{"formula": "2H-NbSe2", "sg": "P63/mmc", "case": "+4.5% uniaxial strain along [1-100]", "expt.": "unstrained NbSe2 (P63/mmc): band gap 0 eV (a metal, no gap)", "xc": "HISS", "theoretical band gap [eV]": 0.00}
{"formula": "thallium rubidium lanthanum oxide (TlRbLa₂O₄)", "sg": "P-6m2, #187", "xc": "optB88-vdW", "elastic constant C33 [GPa]": 104.2, "elastic constant C44 [GPa]": 18.17, "Poisson's ratio (Hill average)": 0.316, "longitudinal speed of sound in a polycrystal [km/s]": 4.135, "transverse speed of sound in a polycrystal [km/s]": 2.145, "elastic Debye temperature [K]": 264.9}
{"formula": "MnPtSe3S", "sg": "Pm", "case": "spins parallel", "xc": "rev-vdW-DF2", "volume [Å³ per atom]": 19.9}
{"formula": "magnesium lead phosphide (MgPbP₂)", "sg": "I-42d, #122", "case": "+2.4% [001] uniaxial strain", "xc": "DFT-r2SCAN", "hole mass (harmonic mean over directions) [m_e]": 0.204, "median energy of the optical transitions [eV]": 3.057, "energy relative to the unstrained cell [meV/atom]": 2.130, "uniaxial stress, positive in tension [GPa]": 1.123}
{"formula": "cesium rubidium potassium iodide (CsRbK₄I₆)", "sg": "C2/m, #12", "xc": "DFT-PBEsol", "electron effective mass [electron masses]": 0.32}
{"formula": "tantalum niobium vanadium oxide (Ta₂NbVO₁₀)", "sg": "Cm, #8", "xc": "PET-OMat-S (machine-learned potential)", "volume [Å³ per atom]": 13.6}
{"formula": "Mg-Fe-Pd compound MgFePd₆", "sg": "P4/mmm, #123", "case": "ε_biax = -2% in the (001) plane", "xc": "DFT-PBEsol", "energy relative to the unstrained cell [meV/atom]": 6.446, "mean in-plane stress, positive in tension [GPa]": -3.889}
{"formula": "Pt-Li compound PtLi₇", "sg": "Fm-3m, #225", "xc": "rMS-RPBEl", "remark": "doubtful: it includes the strain energy of another functional's geometry", "formation energy [eV per atom]": -0.12}
{"formula": "hexagonal BN", "expt.": "band gap 5.9 eV (hexagonal)", "xc": "SCAN", "theoretical band gap [eV]": 4.02}
{"formula": "CsAgC2", "sg": "P42/mmc", "xc": "PET-OMat-S+D3(BJ) (machine-learned potential)", "volume [Å³ per atom]": 30.1}
{"formula": "barium vanadium manganese phosphide (BaVMnP₂)", "sg": "I-4m2, #119", "case": "ε_biax = -1.5% in the (001) plane", "xc": "SevenNet-l3i5 (machine-learned potential)", "energy relative to the unstrained cell [meV/atom]": 3.001, "mean in-plane stress, positive in tension [GPa]": -1.705}
{"formula": "indium aluminum phosphide (In₃Al₂P₅)", "sg": "C2/m, #12", "case": "ε_biax = +2.4% in the (001) plane", "xc": "DFT-PBEsol", "density of states within about 0.2 eV of the Fermi level [states/eV per atom]": 0.454, "energy relative to the unstrained cell [meV/atom]": 9.319, "mean in-plane stress, positive in tension [GPa]": 3.303}
{"formula": "CrFe4Rh", "sg": "F-43m", "case": "+0.75% biaxial strain in the (001) plane", "xc": "DFT-r2SCAN", "remark": "doubtful", "orbital moment of the most magnetic element [μB]": -0.036, "energy relative to the unstrained cell [meV/atom]": 1.398, "mean in-plane stress, positive in tension [GPa]": 2.226}
{"formula": "Cr2TiTaN4", "sg": "Cm", "xc": "PET-OMat-S (machine-learned potential)", "lowest optical phonon at the zone centre (negative if imaginary) [cm⁻¹]": 78.40}
{"formula": "Zn₄MgS₄Se", "sg": "Imm2, #44", "xc": "DFT-r2SCAN", "theoretical smallest direct gap [eV]": 2.580}
{"formula": "W-Ru-Ni compound W₂Ru₅Ni", "sg": "Amm2, #38", "case": "ε_biax = -1% in the (001) plane", "xc": "HSEsol", "density of states within about 0.2 eV of the Fermi level [states/eV per atom]": 0.412}
{"formula": "beta-Al2TiO5", "sg": "Cmcm", "case": "+1% uniaxial strain along [001]", "xc": "MACE-MPA-0 (machine-learned potential)", "energy relative to the unstrained cell [meV/atom]": 0.554, "uniaxial stress, positive in tension [GPa]": 1.675}
{"formula": "Mg-Zr compound Mg₅Zr₄", "sg": "I4/mmm, #139", "case": "ε_biax = +1% in the (110) plane", "xc": "WC", "density of states within about 0.2 eV of the Fermi level [states/eV per atom]": 0.723}
{"formula": "cobalt nickel oxide (CoNi₅O₈)", "sg": "F-43m, #216", "case": "ε_biax = +1% in the (111) plane", "xc": "CHGNet 0.3.0 (machine-learned potential)", "energy relative to the unstrained cell [meV/atom]": 0.898, "mean in-plane stress, positive in tension [GPa]": 1.300}
{"formula": "Y-Co-Sn compound Y₃Co₂Sn₃", "sg": "C2/m, #12", "case": "biaxially strained by -2.25% in the (001) plane, cell otherwise fixed", "xc": "MACE-MPA-0 (machine-learned potential)", "energy relative to the unstrained cell [meV/atom]": 13.43, "mean in-plane stress, positive in tension [GPa]": -4.457}
{"formula": "V₃Se₂Te₄", "sg": "P3m1, #156", "xc": "HSE06+D3(BJ)", "theoretical band gap [eV]": 0.00}
{"formula": "Ba4Zr3TiO12", "sg": "P4/mmm", "case": "at 6 GPa", "xc": "DFT-PBEsol", "electron effective mass [electron masses]": 0.68}
{"formula": "ScPb₂O₃F", "sg": "P4/nmm, #129", "xc": "DD-r2SCANH", "theoretical smallest direct gap [eV]": 3.563}
{"formula": "Cu2ZnPbS4", "sg": "Ama2", "xc": "DFT-PBEsol", "density of states within about 0.4 eV of the Fermi level [states/eV per atom]": 0.379}